First-principles data

amorphous Ga2O3, Ga atom (bonded to 4 O; 3.25 Å from the defect) at an O vacancy holding one H (charge -1; as H on metal; the missing O was bonded to 3 Ga; nearest metals Ga at 1.3 Å, Ga at 1.8 Å, Ga at 2.5 Å, Ga at 3.0 Å and Ga at 3.1 Å)
functional: r2SCAN
remark: such values missed their lab check; a learned potential made the glass; metals trap two of the electrons, and in HSE06 such forms are almost never as stable as charge +1
⁷¹Ga quadrupolar coupling constant C_Q: -6.8 MHz
quadrupolar asymmetry: 0.71

Si(100)-(2×1), with one H on each dimer atom, reaction Si-H* + AlMe3 → Si-AlMe2* + CH4 (ligand exchange on a hydrogen-ended surface), 1.18 nm² cell
functional: rev-vdW-DF2//r2SCAN+rVV10
remark: not checked against measurements
forward reaction barrier from the adsorbed state: 0.90 eV
ΔETS with reactants at infinite separation as reference: 0.43 eV
reverse barrier from the adsorbed products: 1.31 eV
energetic span δE, max(Ej − Ei) with state j after state i, desorption included: 0.90 eV

product complex of the gas-phase reaction Al(CH3CH(CH3)O)(CH3)2 + Si(OH)(CH3)(OSiH3)2 → Al(OSi(CH3)(OSiH3)2)(CH3)2 + CH3CH(CH3)OH, singlet; second reactant: a molecular model of a silanol beside a methyl; surface modeled: a low-k organosilicate
functional: PW6B95-D3(BJ)//ωB97X-D3(BJ)
remark: not checked against measurements
H − H(separated reactants) at 298 K: -147.9 kJ/mol

4H-SiC (P63mc) with N on 6.25% of the C sites (3.0×10²¹ cm⁻³), periodic array of neutral dopants, site beside 4 Si (quasi-cubic), at the undoped r2SCAN lattice, site symmetry 3m
functional: r2SCAN
remark: the same calculation in HSE06 missed its lab check; another form is close in energy, and other methods may prefer it
relative shift in the optical (conductivity) effective mass caused by the spin–orbit interaction (undoped host, rigid-band model, matched electron concentration): 0.0 %

the reaction CuCl* + H* → Cu* + HCl* on Al-terminated θ-CuAl2(001)
functional: optB88-vdW//rev-vdW-DF2
remark: this method puts whole depositions too far uphill; the surface itself rearranges
reaction energy with each species adsorbed separately: 1.56 eV

In₂Bi (space group #194), relaxed using the r2SCAN functional
functional: r2SCAN
remark: without dispersion, so weakly bound layers or chains may lie too far apart
specific Sharvin conductance, (0001) plane: 0.512 ×10¹⁵ S/m²
specific Sharvin conductance, (10-10) plane: 0.517 ×10¹⁵ S/m²
specific Sharvin conductance, (11-20) plane: 0.543 ×10¹⁵ S/m²
specific Sharvin conductance, (10-11) plane: 0.558 ×10¹⁵ S/m²

gas-phase reaction Ti(NMe2)3 → Ti(NMe2)2 + NMe2
functional: ωB97M-V//PBE0-D3(BJ)
remark: not checked against measurements
bond dissociation energy at 298 K (as an enthalpy): 346.0 kJ/mol
Gibbs free energy of reaction at 298 K and 1 bar: 289 kJ/mol
Gibbs free energy of reaction at 500 K and 1 bar: 250 kJ/mol
Gibbs free energy of reaction at 700 K and 1 bar: 212 kJ/mol

single layer of Ga₂Se₃ adopting an α-In₂Se₃-type lattice, biaxially strained by -2%, initialized in a polar state and then relaxed, six-coordinate metal layer above the four-coordinate one
functional: PBEsol
remark: not checked against measurements
vacuum-aligned VBM (upper-side vacuum): -5.835 eV
conduction band edge with respect to the vacuum level above the slab: -4.832 eV